When Cu₈Hg (space group I4/mmm) is calculated with r2SCAN+SOC, the energy of formation is 0.05 eV per atom.

We ran r2SCAN+rVV10 on C10H2F4O2Te (space group P-1) (remark: doubtful: it includes the strain energy of another functional's geometry) and found that its energy of formation is -0.41 eV per atom.

We ran HSE06 hybrid DFT on NiLaLi₂ (space group Cmcm) (remark: doubtful: it includes the strain energy of another functional's geometry) and found that its energy of formation is -0.06 eV per atom.

When WNb₂Se₆ (space group C2/m) is calculated with HSE06+D3(BJ), the energy of formation is -0.77 eV per atom.

When SnHf₃ (space group Pm-3m) is calculated with r2SCAN meta-GGA, the energy of formation is -0.26 eV per atom.

We ran DFT-LDA on GaInPAs (space group Pm) and found that its energy of formation is -0.27 eV per atom.

When Pt4NiCuGa2 (space group P4/mmm) is calculated with DFT (PBEsol), the energy of formation is -0.42 eV per atom.

When Nb₂Cs₃S₁₁ (space group C2/c) is calculated with r2SCAN meta-GGA (remark: doubtful: it includes the strain energy of another functional's geometry), the energy of formation is -1.05 eV per atom.